Calculated properties

Q: What does PET-OMat-S (machine-learned potential) give for the (001) surface of VB (space group Pnma) (6.4 Å film)?
A: The surface energy σ is 3.81 J/m^2.

Task: estimate the DFT-PBEsol result for Na substituting for Zr in ZrTa3Nb4 (space group P4/mmm) (1 in 4) (remark: doubtful).
Answer: ΔE_sub 2.82 eV

Q: What does DFT-PBEsol give for a substitutional Mg impurity at the Ti site in NiAs-type TiSe (space group P6_3/mmc) (1 out of 18)?
A: The electronic density of states near the Fermi level (within about 0.4 eV) is 0.659 states/eV per atom.

Q: What does DFT (LDA) give for a slab model of the (10-10) surface of MgZn2O3 (t_film ≈ 10 Å, surface ∥ parent {211}_cubic, outermost Zn → Sn)?
A: The E_vac − E_CBM is 4.41 eV.

Q: What does DFT-PBEsol give for Ni6BSi2 (space group P31m)?
A: The electronic density of states near the Fermi level (within about 0.4 eV) is 0.492 states/eV per atom.

Q: What does DFT-HSE06 give for Zr2TiSi2 (space group P4/mbm)?
A: The theoretical Eg is 0.00 eV.

Q: What does PET-MAD-S 1.6 (machine-learned potential) give for PdCu2Al (space group F-43m) (remark: without LO-TO splitting)?
A: The highest Γ-point phonon frequency is 281 cm⁻¹.

Q: What does N12-SX give for a two-dimensional structure of BiSbS3 (space group C2/m) (2L)?
A: The theoretical lowest direct bandgap is 1.891 eV.

Q: What does DFT-r2SCAN give for Al4GaN3As2 (space group P1)?
A: The mixing energy relative to Ga5N3As2 and Al5N3As2 in the C2 structure is 17.18 meV per atom.

Q: What does AM05 give for Ta3PbS6 (space group P6_3/mcm)?
A: The electronic density of states near the Fermi level (within about 0.4 eV) is 0.310 states/eV per atom.

Q: What does DFT-r2SCAN give for a substitutional Sb impurity at the Si site in SrSiO3 (space group Pna2_1) (1 out of 8)?
A: The ΔE_sub is 6.66 eV.

Task: estimate the DFT-PBEsol result for the (100) surface of Fe2Pt4Pd3 (space group C2/m) (8.2 Å film).
Answer: surface energy σ 2.13 J/m^2